DFT results

crystal  case  theory  remark  quadrupole coupling C_Q of ¹¹⁵In [MHz]
a-InGaZnO4 cooled at a rate of 270 × 10¹² K/s  In atom (bonded to 4 O; to 6 O without the defect; 3.71 Å from the defect) at interstitial H (charge +1; as a hydroxyl; nearest metals Zn at 2.6 Å, Zn at 2.6 Å, Zn at 2.7 Å, In at 2.9 Å and Ga at 3.1 Å)  HSE06 on r²SCAN geometries  such values missed their lab check, which had only other elements; a learned potential made the glass  260